Simulation summary

Within rev-vdW-DF2//r2SCAN+rVV10, AlMe2(OiPr) adsorbed on α-cristobalite SiO2(101) with 4.9 single silanols per nm² (coverage 0.61 per nm², intact) (remark: the same calculation in r2SCAN+rVV10 missed its lab check; counts from the monomer, though the vapour can be largely dimers) is found to have a ΔE_ads (negative means binding) of -1.46 eV. SiCl4(ads) on Si0.5Ge0.5(100)-(2×1)-H, with two H per dimer, one on each atom (undissociated, 0.82 molecules/nm²) was studied in RPA+rSE@PBEsol//r2SCAN+rVV10 (remark: not checked against measurements; one random arrangement of the alloy), where its ΔE_ads (negative means binding) equals -0.35 eV. Within HSE06-D3//r2SCAN+rVV10, Pt(MeCp)Me3 adsorbed on hydroxylated hexagonal La2O3(0001), with 10.0 OH per nm² (coverage 0.83 per nm², intact) (remark: not checked against measurements; one of several forms of this termination; the surface is metastable, as it has a lower form) is found to have a ΔE_ads (negative means binding) of -1.04 eV. SiMe4 adsorbed on β-Si3N4(0001) with 6.0 NH2 and 6.0 NH per nm² (undissociated, 0.67 molecules/nm²) was studied in r2SCAN+rVV10 (remark: not checked against measurements), where its ΔE_ads (negative means binding) equals -0.42 eV. H2S on Si(111) terminated by one CH3 group per surface Si atom (undissociated, 0.87 molecules/nm²) was studied in RPA+rSE@PBEsol//r2SCAN+rVV10 (remark: not checked against measurements), where its ΔE_ads (negative means binding) equals -0.12 eV. Within rev-vdW-DF2//r2SCAN+rVV10, Ta(NMe2)5 adsorbed on chlorinated rutile TiO2(110), with 2.6 terminal Cl and 2.6 bridging Cl per nm² (undissociated, 0.87 molecules/nm²) (remark: not checked against measurements; the gap nearly closes, so it's sensitive to the cell and method; depends on the slab's thickness) is found to have a ΔE_ads (negative means binding) of -1.24 eV. HF on the AlN(0001) surface with three F atoms per four top-layer Al (undissociated, 1.00 molecules/nm²) was studied in rev-vdW-DF2//r2SCAN+rVV10 (remark: not checked against measurements; partly dissociated, with a bond stretched by over 18%; the slab has an unscreened polarization field; a bond of the surface opens), where its ΔE_ads (negative means binding) equals -1.41 eV. RhCl(PF3)2(ads) on RhAl(110) with Al/Rh termination was studied in r2SCAN+rVV10//rev-vdW-DF2 (remark: the same calculation in rev-vdW-DF2 missed its lab check; some starts fell apart, so it may be short-lived), where its binding energy to the surface (negative if bound) equals -3.34 eV and its E_form (ref. Rh(s), HCl(g), HF(g), PH3(g), H2(g)) equals -6.49 eV. NiCp(NO) adsorbed on Si-terminated NiSi2(111) was studied in r2SCAN+rVV10//rev-vdW-DF2 (remark: the same calculation in rev-vdW-DF2 missed its lab check), where its binding energy to the surface (negative if bound) equals -1.83 eV and its E_form (ref. Ni(s), CH4(g), NH3(g), H2O(g), H2(g)) equals 8.56 eV. SiH3(NiPr2) adsorbed on bare bixbyite Y2O3(111) (coverage 0.52 per nm², intact) was studied in r2SCAN+rVV10 (remark: not checked against measurements), where its ΔE_ads (negative means binding) equals -1.79 eV. Si2H6 on F/Mo(110) at an F precoverage of 10.7 atoms/nm² (supercell area of 1.12 nm²) was studied in optB88-vdW//rev-vdW-DF2 (remark: the same calculation in rev-vdW-DF2 missed its lab check on clean surfaces; the layer rearranges into a higher form than its reference, and a lower one may exist; an adsorbed state may be short-lived; it may split as it lands; the layer has a lower arrangement that the search missed), where its binding energy to the surface (negative if bound) equals -0.68 eV. Within r2SCAN+rVV10//rev-vdW-DF2, Cl* on Rh(111) with 7.9 pre-adsorbed CO* per nm² (supercell area of 1.01 nm²) (remark: the same calculation in rev-vdW-DF2 missed its lab check on clean surfaces; the slab's lower magnetic state isn't used) is found to have a binding energy to the surface (negative if bound) of -3.24 eV and a shift in adsorption energy vs. the clean surface (positive if weaker) of 0.58 eV. Within rev-vdW-DF2, Zr(NMe2)4 adsorbed on W(110), with half a layer of O in threefold hollows (2×1) (coverage 0.88 per nm², intact) (remark: not checked against measurements; partly dissociated, with a bond stretched by over 18%) is found to have a ΔE_ads (negative means binding) of -2.58 eV. C2H4 adsorbed on Si-terminated IrSi(011) (axes b < a < c) was studied in RPBE//rev-vdW-DF2 (remark: the same calculation in rev-vdW-DF2 missed its lab check), where its binding energy to the surface (negative if bound) equals -0.47 eV and its formation energy ΔEf with respect to gaseous CH4 and H2 equals 1.96 eV. acetic acid adsorbed on aminated monoclinic HfO2(001), with 3.8 bridging NH2 and 3.8 bridging OH per nm² (coverage 0.95 per nm², intact) was studied in RPA+rSE@PBEsol//r2SCAN+rVV10 (remark: not checked against measurements; the surface is metastable, as it has a lower form; at best metastable, as a reacted form is lower in r2SCAN+rVV10; a bond of the surface opens), where its ΔE_ads (negative means binding) equals -1.23 eV. Within RPA@PBEsol//r2SCAN+rVV10, HCl adsorbed on Ge(100)-(2×1) with one OH and one H per dimer, all OH on the same side of the row (undissociated, 0.78 molecules/nm²) (remark: not checked against measurements; at best metastable, as a reacted form is lower in r2SCAN+rVV10) is found to have a ΔE_ads (negative means binding) of -0.23 eV. Within HSE06-D3//r2SCAN+rVV10, AlHMe2 adsorbed on hydroxylated α-Al2O3(0001), with 15.3 bridging OH per nm² (coverage 0.73 per nm², intact) (remark: not checked against measurements; counts from the monomer, though the vapour can be largely dimers) is found to have a ΔE_ads (negative means binding) of -1.95 eV. 1,2,4-triazole adsorbed on bare Co(0001) (coverage 1.19 per nm², intact) was studied in rev-vdW-DF2 (remark: the same calculation in r2SCAN+rVV10 missed its lab check), where its ΔE_ads (negative means binding) equals -1.07 eV. Within RPA@PBEsol//r2SCAN+rVV10, AlMe2Cl adsorbed on bare GaAs(110) (coverage 0.74 per nm², intact) (remark: not checked against measurements; counts from the monomer, though the vapour can be largely dimers) is found to have a ΔE_ads (negative means binding) of -1.36 eV. HCHO adsorbed on Ru/Si-terminated CsCl-type RuSi(110) was studied in optB88-vdW//rev-vdW-DF2 (remark: the same calculation in rev-vdW-DF2 missed its lab check), where its binding energy to the surface (negative if bound) equals -1.05 eV and its ΔEf (vs. CH4(g), H2O(g), H2(g)) equals 1.22 eV. atomic O adsorbed on hydroxylated wurtzite ZnO(10-10), with 3.0 terminal OH, 3.0 bridging OH and 3.0 H2O per nm² (areal density of adsorbates: 0.75 nm⁻²) was studied in rev-vdW-DF2//r2SCAN+rVV10 (remark: not checked against measurements; at best metastable, as a reacted form is lower in r2SCAN+rVV10; a bond of the surface opens), where its ΔE_ads (negative means binding) equals -2.11 eV and its adsorption energy using one-half the total energy of free O2 as the zero equals 0.97 eV. SiMe3(NMe2) adsorbed on bare TiN(111), ending in Ti (coverage 1.08 per nm², intact) was studied in vdW-DF2 (remark: the same calculation in r2SCAN+rVV10 missed its lab check; at best metastable, as a reacted form is lower in r2SCAN+rVV10), where its ΔE_ads (negative means binding) equals -0.52 eV. Within HSE06-D3//r2SCAN+rVV10, (2,4-dimethylpentadienyl)(ethylcyclopentadienyl)ruthenium adsorbed on 4H-SiC(0001), with one OH on each top Si atom (undissociated, 1.02 molecules/nm²) (remark: not checked against measurements; an idealized termination) is found to have a ΔE_ads (negative means binding) of -0.79 eV. Within r2SCAN+rVV10//rev-vdW-DF2, WI3 adspecies on the Si termination of tetragonal WSi2(112) (remark: the same calculation in rev-vdW-DF2 missed its lab check) is found to have a binding energy to the surface (negative if bound) of -6.11 eV and a formation energy referenced to solid W and gas-phase HI and H2 of -4.50 eV. surface-bound SiF2 on silicon-terminated NbSi2(10-12) was studied in RPBE//rev-vdW-DF2 (remark: the same calculation in rev-vdW-DF2 missed its lab check), where its binding energy to the surface (negative if bound) equals -1.38 eV and its ΔEf (vs. HF(g), SiH4(g), H2(g)) equals -2.27 eV. Within rev-vdW-DF2, SiHCl3 adsorbed on bare NiAl(110) (coverage 1.08 per nm², intact) (remark: the same calculation in r2SCAN+rVV10 missed its lab check; at best metastable, as a reacted form is lower in r2SCAN+rVV10) is found to have a ΔE_ads (negative means binding) of -0.33 eV. Ti(CH3)Cl3* on Si-terminated TiSi2(021) (C49 phase, cell with a < c < b) was studied in r2SCAN+rVV10//rev-vdW-DF2 (remark: the same calculation in rev-vdW-DF2 missed its lab check), where its binding energy to the surface (negative if bound) equals -0.47 eV and its formation energy relative to Ti(s), CH4(g), HCl(g) and H2(g) equals -3.63 eV. Within rev-vdW-DF2, Ni(acac)2 adsorbed on bare Cu(111) (coverage 0.67 per nm², intact) (remark: the same calculation in r2SCAN+rVV10 missed its lab check) is found to have a ΔE_ads (negative means binding) of -1.40 eV. Within HSE06-D3//r2SCAN+rVV10, atomic Cl adsorbed on fluorinated bixbyite In2O3(111), with 3.4 bridging F per nm² (areal density of adsorbates: 0.56 nm⁻²) (remark: not checked against measurements; the gap nearly closes, so it's sensitive to the cell and method) is found to have a ΔE_ads (negative means binding) of -1.00 eV and an adsorption energy using one-half the total energy of free Cl2 as the zero of 0.31 eV. CH3OH/Ni(111) was studied in optB88-vdW//rev-vdW-DF2 (remark: the same calculation in rev-vdW-DF2 missed its lab check), where its binding energy to the surface (negative if bound) equals -0.63 eV and its ΔEf (vs. CH4(g), H2O(g), H2(g)) equals 0.52 eV. pyridine adsorbed on diamond(100)-(2×1), with one H on each dimer atom (undissociated, 0.99 molecules/nm²) was studied in ωB97M-V//r2SCAN+rVV10 (remark: not checked against measurements), where its ΔE_ads (negative means binding) equals -0.49 eV. BuSH adsorbed on Ru(0001), with a quarter layer of O in hcp hollows (2×2) (undissociated, 0.99 molecules/nm²) was studied in rev-vdW-DF2 (remark: not checked against measurements), where its ΔE_ads (negative means binding) equals -1.70 eV.